Task: estimate the r2SCAN result for N4Y3Zr (Cmmm, orthorhombic).
Answer: median phonon energy weighted by contribution to the resistivity at 77 K 21 meV

Q: What does r2SCAN give for AuCu3-type In3Sc (Pm-3m, cubic)?
A: The median phonon energy weighted by contribution to the resistivity at 77 K is 12 meV.

Q: What does r2SCAN give for Ga2Y (P6/mmm, hexagonal)?
A: The median phonon energy weighted by contribution to the resistivity at 77 K is 9.1 meV.

Task: estimate the r2SCAN result for tricopper silicide (Cu3Si) (I4/mmm, tetragonal).
Answer: median phonon energy weighted by contribution to the resistivity at 77 K 16 meV

Task: estimate the r2SCAN result for AuIn2Na3 (Fd-3m, cubic).
Answer: median phonon energy weighted by contribution to the resistivity at 77 K 8.6 meV

Q: What does r2SCAN give for Ag2La (Imma, orthorhombic)?
A: The median phonon energy weighted by contribution to the resistivity at 77 K is 7.5 meV.

Q: What does PBEsol with spin–orbit coupling give for D019 Ir3W (P63/mmc, hexagonal)?
A: The median phonon energy weighted by contribution to the resistivity at 77 K is 18 meV.

Task: estimate the r2SCAN result for NiAs-type CuSn.
Answer: median phonon energy weighted by contribution to the resistivity at 77 K 10 meV

Task: estimate the r2SCAN result for B2 RuZr (Pm-3m, cubic).
Answer: median phonon energy weighted by contribution to the resistivity at 77 K 20 meV

Task: estimate the r2SCAN result for COTi4 (I41md, tetragonal).
Answer: median phonon energy weighted by contribution to the resistivity at 77 K 24 meV

Task: estimate the r2SCAN result for BaIn2SnZn (I4mm, tetragonal).
Answer: median phonon energy weighted by contribution to the resistivity at 77 K 7.6 meV

Task: estimate the r2SCAN result for dicalcium nitride (Ca2N) (R-3m, rhombohedral).
Answer: median phonon energy weighted by contribution to the resistivity at 77 K 21 meV

Q: What does r2SCAN give for GaGe3La2Rh4 (P-4m2, tetragonal)?
A: The median phonon energy weighted by contribution to the resistivity at 77 K is 7.6 meV.

Q: What does r2SCAN give for InMgY (P-62m, hexagonal)?
A: The median phonon energy weighted by contribution to the resistivity at 77 K is 14 meV.

Q: What does r2SCAN give for InN2Zr3 (P63/mmc, hexagonal)?
A: The median phonon energy weighted by contribution to the resistivity at 77 K is 18 meV.

Q: What does PBEsol with spin–orbit coupling give for Hf2Nb2Zn (I4/mmm, tetragonal)?
A: The median phonon energy weighted by contribution to the resistivity at 77 K is 12 meV.